DFT results

With LAK on r²SCAN geometries, we obtain for an O atom (bonded to 2 In and 2 Zn; 2.40 Å from the defect) at an O vacancy (charge +2; the missing O was bonded to 3 In and 1 Zn; nearest metals Zn at 2.2 Å, In at 2.4 Å, In at 2.5 Å, In at 2.6 Å and In at 3.0 Å) in amorphous indium gallium zinc oxide with an atomic ratio of In:Ga:Zn = 5:1:3 (remark: such values missed their lab check; a learned potential made the glass) an oxygen-17 quadrupolar coupling C_Q of -1.71 MHz. Calculations on an O atom (bonded to 4 In; 3.15 Å from the defect) at interstitial H (charge -1; as a hydroxyl; nearest metals Ga at 2.3 Å, In at 2.4 Å, In at 2.5 Å, In at 2.7 Å and In at 2.8 Å) in amorphous In-Ga oxide (In:Ga = 2:1) with DFT (r2SCAN) (remark: such values missed their lab check; a learned potential made the glass; it may ionize in a larger cell; metals trap two of the electrons, and in HSE06 such forms are almost never as stable as charge +1) yield an oxygen-17 quadrupolar coupling C_Q of 1.62 MHz and a quadrupolar asymmetry of 0.61. Calculations on an O atom (bonded to 4 In; 3.04 Å from the defect) at an O vacancy (charge 0; the missing O was bonded to 3 In; nearest metals In at 1.8 Å, In at 1.9 Å, In at 2.2 Å, Zn at 3.4 Å and Zn at 3.5 Å) in amorphous InZnO_x (In/Zn = 5/1) with DFT (r2SCAN) (remark: such values missed their lab check; a learned potential made the glass; it may ionize in a larger cell; includes a lasting rearrangement of the glass) yield an oxygen-17 quadrupolar coupling C_Q of -1.97 MHz and a quadrupolar asymmetry of 0.72. With DFT (r2SCAN), we obtain for an O atom (bonded to 3 Ga; 2.98 Å from the defect) at an O vacancy holding one H (charge +1; as H on metal; the missing O was bonded to 3 Ga; nearest metals Ga at 1.8 Å, Ga at 2.0 Å, Ga at 2.1 Å, Ga at 3.1 Å and Ga at 3.6 Å) in amorphous InGaO_x (In/Ga = 1/5) (remark: such values missed their lab check; a learned potential made the glass) an oxygen-17 quadrupolar coupling C_Q of 5.36 MHz and a quadrupolar asymmetry of 0.27. Calculations on an O atom (bonded to 4 Zn; 3.14 Å from the defect) at an O vacancy (charge +2; the missing O was bonded to 2 In and 2 Zn; nearest metals In at 2.4 Å, In at 2.5 Å, Zn at 2.6 Å, Zn at 2.6 Å and Zn at 3.4 Å) in amorphous InZnO_x (In/Zn = 1/5) with DFT (r2SCAN) (remark: such values missed their lab check; a learned potential made the glass) yield an oxygen-17 quadrupolar coupling C_Q of -2.34 MHz and a quadrupolar asymmetry of 0.56. With DFT (r2SCAN), we obtain for an O atom (bonded to 2 Ga and 1 Zn at 1.86 to 1.92 Å) in amorphous indium gallium zinc oxide with an atomic ratio of In:Ga:Zn = 1:4:1 (defect-free quenched configuration #6) (remark: such values missed their lab check; a learned potential made the glass) an oxygen-17 quadrupolar coupling C_Q of 4.44 MHz and a quadrupolar asymmetry of 0.21. Calculations on an O atom (bonded to 1 In and 3 Zn; 3.93 Å from the defect) at an O vacancy holding two H (charge +2; as one H on metal and a hydroxyl; the missing O was bonded to 1 In and 3 Zn; nearest metals Zn at 1.9 Å, Zn at 2.0 Å, In at 2.2 Å, Zn at 2.2 Å and Zn at 2.8 Å) in amorphous InZnO_x (In/Zn = 1/2) with DFT (r2SCAN) (remark: such values missed their lab check; a learned potential made the glass) yield an oxygen-17 quadrupolar coupling C_Q of 2.34 MHz and a quadrupolar asymmetry of 0.89. Calculations on an O atom (bonded to 1 In, 1 Ga and 1 Zn; to 1 In, 1 Ga and 2 Zn without the defect; 2.54 Å from the defect) at an O vacancy (charge 0; the missing O was bonded to 2 In, 1 Ga and 1 Zn; nearest metals Ga at 1.6 Å, In at 1.9 Å, Zn at 2.3 Å, In at 2.7 Å and Ga at 3.0 Å) in amorphous indium gallium zinc oxide with an atomic ratio of In:Ga:Zn = 1:1:2 with LAK on r²SCAN geometries (remark: such values missed their lab check; a learned potential made the glass; includes a lasting rearrangement of the glass) yield an oxygen-17 quadrupolar coupling C_Q of 4.91 MHz. Calculations on an O atom (bonded to 4 Zn; to 3 Zn without the defect; 2.88 Å from the defect) at an O vacancy holding two H (charge 0; as two H on metals; the missing O was bonded to 3 In and 1 Zn; nearest metals In at 2.0 Å, In at 2.1 Å, Zn at 2.5 Å, In at 2.6 Å and Zn at 3.2 Å) in amorphous indium gallium zinc oxide with an atomic ratio of In:Ga:Zn = 2:1:3 with LAK on r²SCAN geometries (remark: such values missed their lab check; a learned potential made the glass) yield an oxygen-17 quadrupolar coupling C_Q of 2.13 MHz. Calculations on an O atom (bonded to 2 In and 1 Zn at 1.90 to 2.12 Å) in amorphous InZnO_x (In/Zn = 1/3) (defect-free quenched configuration #5) with HSE06 on r²SCAN geometries (remark: such values missed their lab check; a learned potential made the glass) yield an oxygen-17 quadrupolar coupling C_Q of -3.14 MHz. Calculations on an O atom (bonded to 3 In and 1 Ga; 3.30 Å from the defect) at interstitial H (charge -1; as a hydroxyl; nearest metals Ga at 2.3 Å, Ga at 2.6 Å, In at 2.6 Å, Ga at 2.6 Å and In at 2.7 Å) in amorphous InGaO_x (In/Ga = 1/1) with HSE06 on r²SCAN geometries (remark: such values missed their lab check; a learned potential made the glass; metals trap two of the electrons, and in HSE06 such forms are almost never as stable as charge +1; includes a lasting rearrangement of the glass) yield an oxygen-17 quadrupolar coupling C_Q of 1.81 MHz. Calculations on an O atom (bonded to 1 In, 1 Ga and 1 Zn at 1.81 to 2.07 Å) in amorphous indium gallium zinc oxide with an atomic ratio of In:Ga:Zn = 1:3:6 (defect-free quenched configuration #7) with HSE06 on r²SCAN geometries (remark: such values missed their lab check; a learned potential made the glass) yield an oxygen-17 quadrupolar coupling C_Q of 5.76 MHz. With DFT (r2SCAN), we obtain for an O atom (bonded to 3 Ga at 1.82 to 1.92 Å) (the lower in coupling of 2 such) in amorphous GaZnO_x (Ga/Zn = 5/1) (defect-free quenched configuration #4) (remark: such values missed their lab check; a learned potential made the glass) an oxygen-17 quadrupolar coupling C_Q of 5.16 MHz and a quadrupolar asymmetry of 0.40. With DFT (r2SCAN), we obtain for an O atom (bonded to 2 In and 1 Zn; 3.50 Å from the defect) at an O vacancy (charge +2; the missing O was bonded to 2 In, 1 Ga and 1 Zn; nearest metals Zn at 2.3 Å, In at 2.5 Å, In at 2.7 Å, Ga at 2.9 Å and In at 3.1 Å) in amorphous indium gallium zinc oxide with an atomic ratio of In:Ga:Zn = 3:1:1 (remark: such values missed their lab check; a learned potential made the glass; the sign means little, as η is near 1) an oxygen-17 quadrupolar coupling C_Q of 3.52 MHz and a quadrupolar asymmetry of 0.95. Calculations on an O atom (bonded to 2 In and 1 Ga; to 2 In and 2 Ga without the defect; 3.62 Å from the defect) at interstitial H (charge -1; as a hydroxyl; nearest metals Ga at 2.3 Å, Zn at 2.6 Å, In at 2.7 Å, Ga at 2.7 Å and Ga at 3.0 Å) in amorphous indium gallium zinc oxide with an atomic ratio of In:Ga:Zn = 3:2:1 with HSE06 on r²SCAN geometries (remark: such values missed their lab check; a learned potential made the glass; it may ionize in a larger cell; metals trap two of the electrons, and in HSE06 such forms are almost never as stable as charge +1) yield an oxygen-17 quadrupolar coupling C_Q of 4.00 MHz. With DFT (r2SCAN), we obtain for an O atom (bonded to 2 In and 2 Zn at 1.94 to 2.17 Å) in amorphous indium gallium zinc oxide with an atomic ratio of In:Ga:Zn = 2:1:2 (defect-free quenched configuration #5) (remark: such values missed their lab check; a learned potential made the glass) an oxygen-17 quadrupolar coupling C_Q of -1.90 MHz and a quadrupolar asymmetry of 0.34. With LAK on r²SCAN geometries, we obtain for an O atom (bonded to 3 In and 1 Zn; 3.03 Å from the defect) at an O vacancy holding one H (charge +1; as H on metal; the missing O was bonded to 3 In and 1 Zn; nearest metals In at 2.3 Å, In at 2.4 Å, In at 2.4 Å, Zn at 2.7 Å and In at 2.9 Å) in amorphous InZnO_x (In/Zn = 2/1) (remark: such values missed their lab check; a learned potential made the glass; the structure isn't a minimum in HSE06; includes a lasting rearrangement of the glass) an oxygen-17 quadrupolar coupling C_Q of 1.48 MHz. Calculations on an O atom (neighbours In at 2.15 Å (which has 5 O), In at 2.16 Å (6 O), In at 2.16 Å (6 O), In at 2.33 Å (6 O); 2.38 Å from the defect) at interstitial H (charge -1; as H on metal; nearest metals In at 1.7 Å, In at 2.2 Å, In at 2.6 Å, In at 2.8 Å and In at 2.9 Å) in amorphous form of In₂O₃ with HSE06 on r²SCAN geometries (remark: such values missed their lab check; a learned potential made the glass; usually not the lowest form at this charge) yield an oxygen-17 quadrupolar coupling C_Q of 2.51 MHz and a quadrupolar asymmetry of 0.76. Calculations on an O atom (bonded to 1 In, 1 Ga and 1 Zn at 1.84 to 2.09 Å) in amorphous In-Ga-Zn oxide (In:Ga:Zn = 2:3:1) (defect-free, quenched sample 7) with DFT (r2SCAN) (remark: such values missed their lab check; a learned potential made the glass) yield an oxygen-17 quadrupolar coupling C_Q of 4.44 MHz and a quadrupolar asymmetry of 0.47. Calculations on an O atom (bonded to 1 Ga and 2 Zn at 1.86 to 2.00 Å) in amorphous GaZnO_x (Ga/Zn = 2/1) (defect-free quenched configuration #7) with DFT (r2SCAN) (remark: such values missed their lab check; a learned potential made the glass) yield an oxygen-17 quadrupolar coupling C_Q of -3.38 MHz and a quadrupolar asymmetry of 0.87. With HSE06 on r²SCAN geometries, we obtain for an O atom (bonded to 1 Ga and 2 Zn; 3.78 Å from the defect) at an O vacancy with one H 3.8 Å away (charge -1; as H on metal; the missing O was bonded to 2 Ga and 1 Zn; the metals nearest to the vacant site are Zn at 1.7 Å, Ga at 1.8 Å, Zn at 2.1 Å, Zn at 2.4 Å and Zn at 2.8 Å) in amorphous GaZnO_x (Ga/Zn = 1/2) (remark: such values missed their lab check; a learned potential made the glass; metals trap two of the electrons, and in HSE06 such forms are almost never as stable as charge +1) an oxygen-17 quadrupolar coupling C_Q of 5.50 MHz. With HSE06 on r²SCAN geometries, we obtain for an O atom (bonded to 1 Ga and 3 Zn at 1.82 to 2.38 Å) in amorphous GaZnO_x (Ga/Zn = 1/5) (defect-free quenched configuration #7) (remark: such values missed their lab check; a learned potential made the glass) an oxygen-17 quadrupolar coupling C_Q of 3.91 MHz. Calculations on an O atom (bonded to 2 In and 2 Zn at 1.99 to 2.17 Å) in amorphous InZnO_x (In/Zn = 1/1) (defect-free quenched configuration #6) with DFT (r2SCAN) (remark: such values missed their lab check; a learned potential made the glass; the sign means little, as η is near 1) yield an oxygen-17 quadrupolar coupling C_Q of -2.72 MHz and a quadrupolar asymmetry of 0.98. Calculations on an O atom (bonded to 2 Ga and 1 Zn; 2.85 Å from the defect) at interstitial H (charge -1; as a hydroxyl; nearest metals Zn at 2.3 Å, Zn at 2.5 Å, Zn at 2.6 Å, Zn at 2.6 Å and Ga at 2.8 Å) in amorphous GaZnO_x (Ga/Zn = 1/1) with LAK on r²SCAN geometries (remark: such values missed their lab check; a learned potential made the glass; metals trap two of the electrons) yield an oxygen-17 quadrupolar coupling C_Q of 5.53 MHz.